When the reaction N$_{2}$H$_{4}$* + O* → NH$_{2}$NH* + OH* on the Mo(111) surface is calculated with optB88-vdW//rev-vdW-DF2 (remark: the same calculation in rev-vdW-DF2 missed its lab check), the activation barrier from the separately adsorbed reactants is 0.07 eV.
We ran rev-vdW-DF2 on the elementary step NH$_{3}$(ads) + Cl(ads) → NH$_{2}$(ads) + HCl(ads) on the Si-terminated (111) surface of NiSi$_{2}$ (remark: this method missed its lab check; a lower minimum lies just before the saddle; the top lies below the separated reactants or products) and found that its activation barrier from the separately adsorbed reactants is 1.08 eV.
We ran RPBE//rev-vdW-DF2 on the reaction Rh(EtCp)(chd)* + O* → Rh(EtCp)* + cyclo[CH(O)CH2CH2CHCHCH]* on Rh(111) (chd: 1,3-cyclohexadiene) (remark: the path may rise further; only an estimate, as no saddle converged) and found that its activation barrier from the separately adsorbed reactants is 1.26 eV.
We ran optB88-vdW//rev-vdW-DF2 on hydrogenation of the surface acac ligand to Hacac* by CH$_{3}$OH*, leaving CH$_{3}$O*, on Ir(111) (Hacac: acetylacetone (enol), acac: acetylacetonate) (remark: the same calculation in rev-vdW-DF2 missed its lab check; the top lies below the separated reactants or products) and found that its activation barrier from the separately adsorbed reactants is 0.09 eV.
We ran optB88-vdW//rev-vdW-DF2 on the reaction CHCHCHCO* + O* → CCHCHCO* + OH* on Ru(0001) (remark: the same calculation in rev-vdW-DF2 missed its lab check) and found that its activation barrier from the separately adsorbed reactants is 1.52 eV.
We ran RPBE//rev-vdW-DF2 on the reaction Co(Me-amd)* + O* → Co(CH3NC(CH3)NCH2)* + OH* on Co(0001) (Me-amd: N,N'-dimethylacetamidinate) and found that its activation barrier from the separately adsorbed reactants is 1.62 eV.
We ran optB88-vdW//rev-vdW-DF2 on the surface reaction NH$_{2}$_ads + O_ads → NH_ads + OH_ads on Si-terminated tetragonal MoSi$_{2}$(112) (remark: the same calculation in rev-vdW-DF2 missed its lab check; a much lower path may exist) and found that its activation barrier from the separately adsorbed reactants is 1.16 eV.
When the reaction Ni(tmeda)Cl2* + Al* → Ni(tmeda)Cl* + AlCl* on Al/Ni-terminated NiAl(110) (tmeda: tetramethylethylenediamine) is calculated with r2SCAN+rVV10//rev-vdW-DF2 (remark: the same calculation in rev-vdW-DF2 missed its lab check), the activation barrier from the separately adsorbed reactants is 0.27 eV.
We ran rev-vdW-DF2 on the Langmuir–Hinshelwood step Ta(CH$_{3}$)* + H* → Ta* + CH$_{4}$* on Si-terminated TaSi$_{2}$(10-12) (remark: this method missed its lab check; the saddle is only one stage's, and another may be higher; DFT didn't follow the whole path) and found that its activation barrier from the separately adsorbed reactants is 0.95 eV.
When the surface step SiN(CH$_{3}$)$_{2}$* + H* → HN(CH$_{3}$)$_{2}$* + Si* over Si-terminated WSi$_{2}$(112) (tetragonal phase) is calculated with optB88-vdW//rev-vdW-DF2 (remark: the same calculation in rev-vdW-DF2 missed its lab check; the saddle is only one stage's, and another may be higher; DFT didn't follow the whole path), the activation barrier from the separately adsorbed reactants is 1.27 eV.
When the reaction CHC* + O* → C2* + OH* on the Cu(111) surface is calculated with r2SCAN+rVV10//rev-vdW-DF2 (remark: the same calculation in rev-vdW-DF2 missed its lab check), the activation barrier from the separately adsorbed reactants is 0.98 eV.
We ran rev-vdW-DF2 on the reaction Co(tmeda)Cl2* + SiH3* → Co(tmeda)Cl* + SiH3Cl* on Co/Si-terminated CoSi(100) (tmeda: tetramethylethylenediamine) (remark: this method missed its lab check; the barrier may be far too high, as the path may not begin at the reactant's lowest pose) and found that its activation barrier from the separately adsorbed reactants is 0.64 eV.
When the elementary step Ti(CH$_{3}$)Cl$_{3}$* + AlH$_{2}$* → Ti(CH$_{3}$)Cl$_{2}$* + AlH$_{2}$Cl* on the Al-terminated (110) surface of γ-TiAl is calculated with rev-vdW-DF2 (remark: this method missed its lab check), the activation barrier from the separately adsorbed reactants is 0.39 eV.
When the reaction Mo((CH3)3CN)2(N(CH3)2)N* + H* → Mo((CH3)3CN)2N* + HN(CH3)2* on Mo/N-terminated β-Mo2N(001) is calculated with optB88-vdW//rev-vdW-DF2 (remark: the same calculation in rev-vdW-DF2 missed its lab check; the program warned about an electronic state), the activation barrier from the separately adsorbed reactants is 1.52 eV.
We ran optB88-vdW//rev-vdW-DF2 on the surface step Al(CH$_{3}$)$_{2}$* + ScCl$_{3}$* → Al(CH$_{3}$)$_{2}$Cl* + ScCl$_{2}$* on the Al/Sc-terminated (111) face of Al$_{3}$Sc (remark: the same calculation in rev-vdW-DF2 missed its lab check; the saddle is only one stage's, and another may be higher; DFT didn't follow the whole path) and found that its activation barrier from the separately adsorbed reactants is 1.05 eV.
When the reaction SiN(CH3)2* + H* → HN(CH3)2* + Si* on Si/Ti-terminated C54-TiSi2(131) (axes a < b < c) is calculated with optB88-vdW//rev-vdW-DF2 (remark: the same calculation in rev-vdW-DF2 missed its lab check), the activation barrier from the separately adsorbed reactants is 1.15 eV.
When the elementary step Ti(CH$_{3}$)Br$_{3}$(ads) + H(ads) → TiBr$_{3}$(ads) + CH$_{4}$(ads) on the Al-terminated (110) surface of Al$_{3}$Ti is calculated with r2SCAN+rVV10//rev-vdW-DF2 (remark: the same calculation in rev-vdW-DF2 missed its lab check), the activation barrier from the separately adsorbed reactants is 0.97 eV.
When the elementary step SiH$_{4}$* + Cl* → SiH$_{3}$* + HCl* on Ni/Si-terminated NiSi(111) is calculated with r2SCAN+rVV10//rev-vdW-DF2 (remark: the same calculation in rev-vdW-DF2 missed its lab check; DFT didn't follow the whole path), the activation barrier from the separately adsorbed reactants is 1.31 eV.
When the reaction NH$_{2}$* + O* → NH* + OH* on the Ni(111) surface is calculated with RPBE//rev-vdW-DF2, the activation barrier from the separately adsorbed reactants is 1.11 eV.
When the reaction Ta(Cp)* + H* → Ta* + CpH* on Al-terminated Al3Ta(110) is calculated with r2SCAN+rVV10//rev-vdW-DF2 (remark: the same calculation in rev-vdW-DF2 missed its lab check; only an estimate, as no saddle converged), the activation barrier from the separately adsorbed reactants is 3.24 eV.
We ran optB88-vdW//rev-vdW-DF2 on the reaction Ti(NH2)I3* + H* → Ti(NH2)I2* + HI* on N/Ti-terminated TiN(100) (remark: the same calculation in rev-vdW-DF2 missed its lab check; only an estimate, as no saddle converged; the top lies below the separated reactants or products) and found that its activation barrier from the separately adsorbed reactants is 1.94 eV.
When the elementary step NH$_{3}$(ads) + O(ads) → NH$_{2}$(ads) + OH(ads) on the Si-terminated (10-12) surface of NbSi$_{2}$ is calculated with optB88-vdW//rev-vdW-DF2 (remark: the same calculation in rev-vdW-DF2 missed its lab check; the surface itself rearranges; the barrier may be too low, as DFT didn't follow the whole path), the activation barrier from the separately adsorbed reactants is 0.76 eV.